Cl substituting for Ru at the Σ9 (221)[1-10] symmetric tilt grain boundary in CsCl-type RuAl, 3.75 solute atoms per nm²
functional: LAK + Landauer transport
remark: the same calculation in r2SCAN missed its lab check on pure metals' clean boundaries; the solute changed the boundary's structure; may not be converged
ΔRA relative to the clean boundary: 1.11 fΩ m²
RA: 2.01 fΩ m²
mean electron reflectivity: 73.5 %
Landauer–Büttiker conductance per unit area: 0.3656 ×10¹⁵ S/m²

hexagonal ruthenium (Ru) (P63/mmc, #194), interstitial carbon at the basal-plane ⟨a⟩-type edge dislocation, Burgers vector 1/3⟨11-20⟩, line along ⟨1-100⟩, glide plane (0001), one defect per 9.3 Å of line
functional: PBEsol
remark: the same calculation in r2SCAN missed its lab check in other metals
defect–dislocation interaction energy, with attraction counted as positive: 1.79 eV

polar o-ZrO2 with 3.12% of the cations replaced by Zn and 1.56% of the O sites left vacant as compensation, (001) film at -2% biaxial strain, one quasi-random Zr31ZnO63 cell, single domain, axis 1 the long one and 3 along the polarization as counted from fluorite
functional: r2SCAN+rVV10
remark: functionals disagree widely
piezoelectric tensor component e33 at fixed internal coordinates: 0.65 C m⁻²
ion-relaxation contribution to e33: -1.53 C m⁻²

otherwise H-covered Ge(110), band of the scissor of AsH2 bonded to Ge (one mode per cell) at the reacting site after the step AsH3(g) → AsH2* + H* (at two bonded surface atoms (bare Ge and bare Ge)), 1.4 nm² cell
functional: r2SCAN+rVV10
remark: not checked against measurements; this method's intensities are noisy on Si and Ge, and weak ones by twofold or more; the product may have lower forms
IR intensity per cell from the dynamic dipole normal to the surface: 0.1 km/mol

an isolated pair of neutral As and Tc atoms, lowest electronic state found, head-on collision, by centre-of-mass energy
functional: scalar-relativistic ωB97M-V
remark: not checked against measurements
distance of closest approach at 1 eV: 1.784 Å
distance of closest approach at 3 eV: 1.708 Å
distance of closest approach at 10 eV: 1.560 Å
distance of closest approach at 30 eV: 1.362 Å
distance of closest approach at 100 eV: 1.106 Å
distance of closest approach at 300 eV: 0.862 Å

w-ZnO:Cd with Cd at 16.7% of cation sites, stress-free, one quasi-random Zn40Cd8O48 cell
functional: LDA
remark: not checked against measurements; the gap is narrow, which makes responses unsure
kt^2: 8.4 %

gaseous TaF5(SMe2), name: (dimethyl sulfide)pentafluorotantalum
functional: binary-encounter-Bethe (BEB) theory on Hartree-Fock orbitals with an ωB97M-V threshold
remark: not checked against measurements; Hartree-Fock's electronic state may differ from DFT's
total ionization cross section at an incident electron energy of 100 eV: 15.6 Å²
total ionization cross section at an incident electron energy of 200 eV: 13.7 Å²
total ionization cross section at an incident electron energy of 500 eV: 8.78 Å²
total ionization cross section at an incident electron energy of 1000 eV: 5.51 Å²

CH3CNCH2 adsorbed on Ni-terminated δ-Ni2Si(100) (axes b < a < c)
functional: optB88-vdW//rev-vdW-DF2
remark: the same calculation in rev-vdW-DF2 missed its lab check
formation energy (gas-phase references: CH4, NH3, H2): 3.19 eV

single Rh adatom at an A-type step on Rh(111) with Co in every other edge site
functional: transition-state theory on r2SCAN+rVV10 with PBEsol's prefactor
remark: this method missed its lab check on barriers; the added element's arrangement is assumed; the prefactor is assumed, and may be tenfold off
step-edge exchange rate per path for adatom descent at 25 °C: 5.7e+08 s⁻¹
step-edge exchange rate per path for adatom descent at 100 °C: 3e+09 s⁻¹
step-edge exchange rate per path for adatom descent at 250 °C: 2e+10 s⁻¹
step-edge exchange rate per path for adatom descent at 400 °C: 5.9e+10 s⁻¹

gaseous Se(SH), name: (sulfanyl)selenium
functional: ωB97X-D3(BJ)
ω_1 (harmonic, 3 modes in ascending order): 482 cm-1
ω_2 (harmonic, 3 modes in ascending order): 884 cm-1
ω_3 (harmonic, 3 modes in ascending order): 2700 cm-1

alpha-alumina, B_{Al}
functional: HSE06
remark: the host's gap may be too narrow
ε(+/0) − Ev: 0.93 eV
Ec − ε(+/0): 7.18 eV
ε(0/2-) − Ev: 6.98 eV
Ec − ε(0/2-): 1.13 eV

gas-phase dissociation WOCl4(SMe2)⁺ (in loosely held pieces) → WOCl3(SMe2)⁺ + Cl
functional: ωB97M-V//ωB97X-D3(BJ)
remark: not checked against measurements; DFT may falsely share the charge between the ion's pieces
D(0 K): 1.23 eV

orthorhombic LuSn2 (Cmcm, #63), r2SCAN structure, axes c < a < b
functional: LAK + Boltzmann transport with a constant mean free path
remark: the same calculation in r2SCAN missed its lab check; the mean Hall coefficient's sign depends on the scattering that is assumed
ordinary Hall coefficient for B ∥ a and ωcτ ≪ 1 at 295 K (RH < 0 for electrons): 0.681 ×10⁻¹⁰ m³/C
ordinary low-field Hall coefficient RH for B ∥ b at 295 K (negative for electrons): -0.108 ×10⁻¹⁰ m³/C
ordinary Hall resistivity per unit field ρH/B at 295 K for weak B along c (negative for electron-like conduction): 0.223 ×10⁻¹⁰ m³/C
orientationally averaged weak-field ordinary Hall coefficient at 295 K: 0.265 ×10⁻¹⁰ m³/C

hexagonal CaAgBi (P63/mmc, #194), r2SCAN structure
functional: PBEsol
remark: without dispersion, so weakly bound layers or chains may lie too far apart; its Fermi surface is small, so slight doping could change this greatly
ballistic conductance per unit area across the (0001) plane: 0.0263 ×10¹⁵ S/m²
ballistic conductance per unit area across the (10-10) plane: 0.0578 ×10¹⁵ S/m²
ballistic conductance per unit area across the (11-20) plane: 0.0590 ×10¹⁵ S/m²
ballistic conductance per unit area across the (10-11) plane: 0.0531 ×10¹⁵ S/m²

bare (10-10) face of AlN, surface N atom (bonded to 3 Al, and to Al of the adsorbate; 0.2 Å above the adsorbate-free surface's top heavy atom; one of 2 alike) beside reacted AlMe2Cl (split into CH3AlCl (on Al and N) and CH3 (on Al)), coverage 1.08 per nm²
functional: r2SCAN ΔSCF on r2SCAN+rVV10 geometries
remark: its lab check passed, but had no case like this; other products may be lower
N 1s XPS binding energy referred to the vacuum level of the surface before adsorption and calibrated to a single measured peak: 401.28 eV
N 1s CLS relative to the substrate component: 0.18 eV
N 1s BE shift from the substrate line (initial-state part only): 0.22 eV
core-hole screening contribution to the N 1s BE shift relative to the substrate signal: -0.04 eV

a-InGaZnO4, Ga atom (bonded to 5 O; to 6 O without the defect; 2.49 Å from the defect) at an O vacancy holding one H (charge -1; as H on metal; the missing O was bonded to 1 In and 3 Ga; nearest metals Ga at 2.0 Å, Ga at 2.2 Å, Ga at 2.5 Å, In at 2.5 Å and In at 2.9 Å)
functional: r²SCAN
remark: such values missed their lab check; a learned potential made the glass; metals trap two of the electrons, and in HSE06 such forms are almost never as stable as charge +1
NQCC C_Q for Ga-71: 18.4 MHz
ηQ: 0.12

MoO(NH3)Cl2* decomposition to MoO(NH3)Cl* + Cl* over Mo/N-terminated β-Mo2N(001)
functional: RPBE//rev-vdW-DF2
Ea from the adsorbed reactant: 0.00 eV

the gas-phase dissociative electron attachment e⁻ + HfBr(NMe2) → HfBr + NMe2⁻
functional: ωB97M-V//ωB97X-D3(BJ)
remark: not checked against measurements; the spin-orbit correction may lower a closed shell slightly too much
minimum energy thermochemically required for the reaction at 0 K: 3.60 eV

o-HfO2 (Pbcn), clamped to the polar phase's (001) plane at -1% biaxial strain, in its own lowest orientation
functional: r²SCAN
remark: not checked against measurements
shortest pseudocubic lattice parameter: 4.980 Å
median of the three pseudocubic lattice parameters: 5.194 Å
long-axis lattice parameter of the pseudocubic cell: 5.692 Å

Fe(CO)2(N2)⁻ formation through loss of neutral CO in DEA to gaseous Fe(CO)3(N2)
functional: ωB97M-V//ωB97X-D3(BJ)
remark: not checked against measurements; the double hybrid and the other functionals disagree; spin-contaminated
minimum energy thermochemically required for the reaction at 0 K: 0.28 eV

isolated neutral Te–W diatomic system, lowest electronic state found
functional: scalar-relativistic r2SCAN
energy of the highest occupied orbital at an internuclear distance of 0.4 Å: -5.43 eV
energy of the highest occupied orbital at an internuclear distance of 0.45 Å: -4.95 eV
energy of the highest occupied orbital at an internuclear distance of 0.5 Å: -5.53 eV
energy of the highest occupied orbital at an internuclear distance of 0.6 Å: -5.12 eV
energy of the highest occupied orbital at an internuclear distance of 0.7 Å: -4.74 eV
energy of the highest occupied orbital at an internuclear distance of 0.8 Å: -4.64 eV

C-doped Σ7 (321)[-111] symmetric tilt grain boundary of fcc Ir, interstitial, 1.21 solute atoms per nm²
functional: r2SCAN + Landauer transport
remark: this method missed its lab check on pure metals' clean boundaries; may not be converged
ΔRA relative to the clean boundary: -0.063 fΩ m²
RA: 0.692 fΩ m²
mean electron reflectivity: 58.1 %
Landauer–Büttiker conductance per unit area: 0.8389 ×10¹⁵ S/m²

polar orthorhombic (Pca21) ZrO2 with Si on 3.12% of the cation sites and uncompensated vacancies on 1.56% of the O sites, stress-free, one quasi-random Zr31SiO63 cell
functional: PBEsol
remark: not checked against measurements
lattice parameter a: 5.254 Å
unit-cell parameter b: 5.036 Å
c-axis lattice parameter: 5.041 Å

tetragonal ditungsten nitride (W2N) (I41/amd, #141), H randomly substituted for N, 12.0 per 100 lattice sites, or 36% of the N sites
functional: r2SCAN on PBEsol geometries
density of states at the Fermi level: 0.41 states/(eV atom)